CoSi in P213, H trapped at a vacancy of Co; RPBE on rescaled r2SCAN geometries (remark: not checked against measurements); log10 of the vacancy concentration per host atom required to trap 50% of the H at 100 °C -4.3; log10 of the vacancy concentration per host atom required to trap 50% of the H at 400 °C -2.8; log10 of the vacancy concentration per host atom required to trap 50% of the H at 800 °C -2.1